{"formula": "Cs2TeI3Cl3", "sg": "Fmm2", "xc": "mBJ", "electron band mass [m0]": 0.68}
{"formula": "barium tin sulfide (Ba5SnS6)", "sg": "C2/m", "xc": "TASK", "remark": "doubtful", "electron band mass [m0]": 0.46}
{"formula": "Cd2YPO6", "sg": "R-3", "xc": "r2SCAN", "crystallographic density D_x [g cm⁻³]": 6.532, "average nearest-neighbor distance [Å]": 1.877, "unit cell dimension a [Å]": 5.406, "c-axis lattice parameter [Å]": 13.28, "avg. NN distance at the P site (6 neighbors) [Å]": 1.728}
{"formula": "W-Cu-Pt-Ni compound WCuPtNi", "sg": "I-4m2", "xc": "PBEsol", "B_0 [GPa]": 270}
{"formula": "HfRhNiCu", "sg": "Pmmm", "xc": "GAM", "density of states within about 0.2 eV of the Fermi energy [states/eV per atom]": 0.328, "mean Fermi velocity ⟨v_F⟩ [10⁵ m/s]": 2.820}
{"formula": "palladium tin selenide (PdSnSe4)", "sg": "C2/m", "xc": "rVV10", "formation energy per atom [eV per atom]": -0.29}
{"formula": "K-Rb-Sr-Bi compound KRb3Sr4Bi4", "sg": "I4mm", "case": "+3.6% biaxial strain in (001), no Poisson relaxation", "xc": "r2SCAN", "calculated E_g [eV]": 0.92}
{"formula": "MgCdGe2As4", "sg": "I-4", "xc": "PET-OMat-S (machine-learned potential)", "B_0 [GPa]": 50}